compound	space group	system	functional	remark	result
TaMo3S5Te3	Pm, no. 6	neutral sulfur vacancy (VS) (site 4 of 5), 24-atom host supercell	LDA	-	density of states within about 0.4 eV of the Fermi energy 0.282 states/eV per atom
Sn3Si3Ge2	Cm, no. 8	-	PBEsol	doubtful: it includes the strain energy of another functional's geometry	formation energy per atom 0.17 eV atom⁻¹